Calculations on the gas-phase ion-pair formation e⁻ + SiI(OMe) → SiI⁺ + OCH3⁻ + e⁻ with ωB97M-V//ωB97X-D3(BJ) (remark: not checked against measurements) yield a 0 K thermochemical limit for the reaction of 10.33 eV.

Calculations on the gas-phase dissociative electron attachment e⁻ + GeH2(OH2) → GeH2⁻ + H2O with r2SCAN-D4//ωB97X-D3(BJ) (remark: not checked against measurements) yield a 0 K thermochemical limit for the reaction of -0.72 eV.

With ωB97M-V//ωB97X-D3(BJ), we obtain for the gas-phase dissociative electron attachment e⁻ + MoCl4(PMe3) → MoCl3(PMe3)⁻ + Cl (remark: not checked against measurements) a 0 K thermochemical limit for the reaction of 1.04 eV.

With r2SCAN-D4//ωB97X-D3(BJ), we obtain for the gas-phase dissociative electron attachment e⁻ + SiMe3(NMe2) → SiMe2(NMe2) + CH3⁻ (remark: not checked against measurements) a 0 K thermochemical limit for the reaction of 3.65 eV.

With ωB97M-V//ωB97X-D3(BJ), we obtain for the gas-phase dissociative electron attachment e⁻ + InMe2(OMe) → InMe2 + OCH3⁻ (remark: not checked against measurements) a 0 K thermochemical limit for the reaction of 1.89 eV.

With CCSD(T)//ωB97X-D3(BJ), we obtain for the gas-phase dissociative ionization e⁻ + MeCN → CMe + N⁺ + 2 e⁻ (parent molecule: acetonitrile) a 0 K thermochemical limit for the reaction of 23.63 eV.

Calculations on gas-phase negative ion formation via e⁻ + C2F2 → C2F⁻ + F (parent molecule: difluoroacetylene) with PBE0-D3(BJ)//ωB97X-D3(BJ) (remark: not checked against measurements) yield a 0 K thermochemical limit for the reaction of 2.33 eV.

With PBE0-D3(BJ)//ωB97X-D3(BJ), we obtain for the gas-phase dissociative electron attachment e⁻ + Fe(C4H6)(CO)2 → Fe(C4H6)(CO)⁻ + CO (ligand: butadiene) (remark: not checked against measurements; a ground state's spin is unsure) a 0 K thermochemical limit for the reaction of 0.33 eV.

With CCSD(T)//ωB97X-D3(BJ), we obtain for the gas-phase ion-pair formation e⁻ + TeBr3 → TeBr2⁺ + Br⁻ + e⁻ (remark: not checked against measurements) a 0 K thermochemical limit for the reaction of 6.30 eV.

Calculations on the gas-phase ion-pair dissociation e⁻ + NHF2 → NF2⁺ + H⁻ + e⁻ with ωB97M-V//ωB97X-D3(BJ) (remark: not checked against measurements) yield a 0 K thermochemical limit for the reaction of 13.86 eV.

Calculations on the gas-phase reaction e + IrBr(CO)3 → CO⁺ + IrBr(CO)2 + 2e with r2SCAN-D4//ωB97X-D3(BJ) (remark: not checked against measurements) yield a 0 K thermochemical limit for the reaction of 15.44 eV.

With r2SCAN-D4//ωB97X-D3(BJ), we obtain for the polar dissociation of an isolated Co(CO)2(NO)(N2) molecule to Co(CO)(NO)(N2)⁻ and CO⁺ by electron impact (remark: not checked against measurements; the double hybrid and the other functionals disagree) a 0 K thermochemical limit for the reaction of 13.71 eV.

Calculations on the gas-phase dissociative ionization e⁻ + W(NMe2) → W⁺ + NMe2 + 2 e⁻ with ωB97M-V//ωB97X-D3(BJ) (remark: not checked against measurements) yield a 0 K thermochemical limit for the reaction of 11.17 eV.

With B2GP-PLYP-D3(BJ)//ωB97X-D3(BJ), we obtain for the gas-phase dissociative ionization e⁻ + SiMe(OEt) → SiMe + OEt⁺ (rearranged) + 2 e⁻ (remark: not checked against measurements) a 0 K thermochemical limit for the reaction of 10.99 eV.

With B2GP-PLYP-D3(BJ)//ωB97X-D3(BJ), we obtain for the gas-phase dissociative electron attachment e⁻ + In(NEtMe)2 → In(NEtMe)⁻ + NEtMe (remark: not checked against measurements) a 0 K thermochemical limit for the reaction of 0.54 eV.

With r2SCAN-D4//ωB97X-D3(BJ), we obtain for the gas-phase reaction e + MnBr(CO)5 → CO⁺ + MnBr(CO)4 + 2e (remark: not checked against measurements) a 0 K thermochemical limit for the reaction of 15.19 eV.